Simulation summary

Calculations on gaseous CuCl(OH2) (name: aquachlorocopper) with binary-encounter-Bethe (BEB) theory on G0W0 levels//ωB97X-D3(BJ) (remark: not checked against measurements) yield an electron-impact total ionization cross section (TICS) at 10 eV of 0.156 Å², an electron-impact total ionization cross section (TICS) at 12 eV of 0.746 Å², an electron-impact total ionization cross section (TICS) at 15 eV of 1.78 Å², an electron-impact total ionization cross section (TICS) at 20 eV of 3.35 Å², an electron-impact total ionization cross section (TICS) at 30 eV of 5.84 Å² and an electron-impact total ionization cross section (TICS) at 50 eV of 8.37 Å². With binary-encounter-Bethe (BEB) theory on G0W0 levels//ωB97X-D3(BJ), we obtain for gaseous AuBr2 (name: gold dibromide) (remark: not checked against measurements) an electron-impact total ionization cross section (TICS) at 10 eV of 0.000421 Å², an electron-impact total ionization cross section (TICS) at 12 eV of 0.664 Å², an electron-impact total ionization cross section (TICS) at 15 eV of 3.00 Å², an electron-impact total ionization cross section (TICS) at 20 eV of 6.65 Å², an electron-impact total ionization cross section (TICS) at 30 eV of 11.0 Å² and an electron-impact total ionization cross section (TICS) at 50 eV of 14.2 Å². With binary-encounter-Bethe (BEB) theory on G0W0 levels//ωB97X-D3(BJ), we obtain for gaseous SiCl2(NHtBu) (name: (tert-butylamido)dichlorosilicon) (remark: not checked against measurements) an electron-impact total ionization cross section (TICS) at 10 eV of 0.220 Å², an electron-impact total ionization cross section (TICS) at 12 eV of 0.740 Å², an electron-impact total ionization cross section (TICS) at 15 eV of 3.23 Å², an electron-impact total ionization cross section (TICS) at 20 eV of 8.78 Å², an electron-impact total ionization cross section (TICS) at 30 eV of 16.6 Å² and an electron-impact total ionization cross section (TICS) at 50 eV of 22.7 Å². Calculations on gaseous IrHF2 (name: difluorohydridoiridium) with binary-encounter-Bethe (BEB) theory on G0W0 levels//ωB97X-D3(BJ) (remark: not checked against measurements) yield an electron-impact total ionization cross section (TICS) at 10 eV of 0.00135 Å², an electron-impact total ionization cross section (TICS) at 12 eV of 0.256 Å², an electron-impact total ionization cross section (TICS) at 15 eV of 0.921 Å², an electron-impact total ionization cross section (TICS) at 20 eV of 2.64 Å², an electron-impact total ionization cross section (TICS) at 30 eV of 5.27 Å² and an electron-impact total ionization cross section (TICS) at 50 eV of 7.63 Å². With binary-encounter-Bethe (BEB) theory on G0W0 levels//ωB97X-D3(BJ), we obtain for gaseous Ru(O)H2 (name: dihydridooxoruthenium) (remark: not checked against measurements) an electron-impact total ionization cross section (TICS) at 10 eV of 0.0702 Å², an electron-impact total ionization cross section (TICS) at 12 eV of 0.430 Å², an electron-impact total ionization cross section (TICS) at 15 eV of 1.55 Å², an electron-impact total ionization cross section (TICS) at 20 eV of 3.50 Å², an electron-impact total ionization cross section (TICS) at 30 eV of 5.94 Å² and an electron-impact total ionization cross section (TICS) at 50 eV of 7.86 Å². Calculations on gaseous LaCp2Br (name: bromobis(cyclopentadienyl)lanthanum) with binary-encounter-Bethe (BEB) theory on Hartree-Fock orbitals with an ωB97M-V threshold (remark: not checked against measurements) yield an electron-impact total ionization cross section (TICS) at 10 eV of 0.754 Å², an electron-impact total ionization cross section (TICS) at 12 eV of 3.07 Å², an electron-impact total ionization cross section (TICS) at 15 eV of 6.56 Å², an electron-impact total ionization cross section (TICS) at 20 eV of 12.9 Å², an electron-impact total ionization cross section (TICS) at 30 eV of 21.7 Å² and an electron-impact total ionization cross section (TICS) at 50 eV of 29.0 Å². With binary-encounter-Bethe (BEB) theory on G0W0 levels//ωB97X-D3(BJ), we obtain for gaseous FeF2(CO) (name: carbonyldifluoroiron) (remark: not checked against measurements) an electron-impact total ionization cross section (TICS) at 10 eV of 0.00593 Å², an electron-impact total ionization cross section (TICS) at 12 eV of 0.0602 Å², an electron-impact total ionization cross section (TICS) at 15 eV of 0.453 Å², an electron-impact total ionization cross section (TICS) at 20 eV of 1.83 Å², an electron-impact total ionization cross section (TICS) at 30 eV of 4.42 Å² and an electron-impact total ionization cross section (TICS) at 50 eV of 7.13 Å².